First-principles data

| compound | symmetry | case | theory | shortest Hf–O bond length, q = -1 [Å] | displacement of Hf from the lattice site in charge state -1 [Å] | shortest Hf–O bond length, q = -3 [Å] | displacement of Hf from the lattice site in charge state -3 [Å] | shortest Hf–O bond length, q = -4 [Å] | displacement of Hf from the lattice site in charge state -4 [Å] |
|---|---|---|---|---|---|---|---|---|---|
| wurtzite beryllium oxide | P6_3mc | Hf(Be) defect | HSE06 hybrid DFT | 2.01 | 0.54 | 1.97 | 0.40 | 2.00 | 0.41 |